- Nb3Ti3Si4 [Amm2]: DFT-r2SCAN 3d orbital population per Ti atom (occupied states) 2.9, normalized first moment of the occupied Ti 3d projected density of states about EF -1.63 eV, 4d orbital population per Nb atom (occupied states) 4.5, normalized first moment of the occupied Nb 4d projected density of states about EF -2.43 eV, 3p orbital population per Si atom (occupied states) 2.9, normalized first moment of the occupied Si 3p projected density of states about EF -3.66 eV
- Al2Pd4YCa [P-6m2]: DFT-r2SCAN 4d orbital population per Y atom (occupied states) 1.9, normalized first moment of the occupied Y 4d projected density of states about EF -2.66 eV, 4d orbital population per Pd atom (occupied states) 9.4, normalized first moment of the occupied Pd 4d projected density of states about EF -3.42 eV, 3p orbital population per Al atom (occupied states) 2.2, normalized first moment of the occupied Al 3p projected density of states about EF -2.99 eV
- AgNiLa3 [C2/m]: DFT-r2SCAN 4d orbital population per Ag atom (occupied states) 9.7, normalized first moment of the occupied Ag 4d projected density of states about EF -5.13 eV
- InNaK2Br4 [P2/m]: r2SCAN+rVV10 3p orbital population per K atom (occupied states) 6.0, band center ε_3p − E_VBM of occupied K states -13.17 eV, 5s orbital population per In atom (occupied states) 1.9, band center ε_5s − E_VBM of occupied In states -2.28 eV, 5p orbital population per In atom (occupied states) 0.9, 4p orbital population per Br atom (occupied states) 5.6
- LaBO3 [Pnma]: DFT-r2SCAN 5d orbital population per La atom (occupied states) 1.0, band center ε_5d − E_VBM of occupied La states -2.64 eV, 4f orbital population per La atom (occupied states) 0.2, band center ε_4f − E_VBM of occupied La states -1.62 eV, 2p orbital population per B atom (occupied states) 1.0, band center ε_2p − E_VBM of occupied B states -3.98 eV
- LaSr2LiTe4 [P2/m]: r2SCAN+rVV10 5d orbital population per La atom (occupied states) 1.8, 4f orbital population per La atom (occupied states) 0.2, band center ε_4f − E_VBM of occupied La states -1.02 eV, 5s orbital population per Te atom (occupied states) 1.8, band center ε_5s − E_VBM of occupied Te states -9.87 eV, 5p orbital population per Te atom (occupied states) 5.1
- Zn4Rh4Ba3 [I-43m]: DFT-r2SCAN 5p orbital population per Ba atom (occupied states) 6.0, normalized first moment of the occupied Ba 5p projected density of states about EF -13.42 eV, 4d orbital population per Rh atom (occupied states) 8.8, normalized first moment of the occupied Rh 4d projected density of states about EF -1.62 eV, 3d orbital population per Zn atom (occupied states) 10, normalized first moment of the occupied Zn 3d projected density of states about EF -6.76 eV
- Al8Cu4U [I4/mmm]: DFT-r2SCAN 3p orbital population per Al atom (occupied states) 2.3, normalized first moment of the occupied Al 3p projected density of states about EF -4.28 eV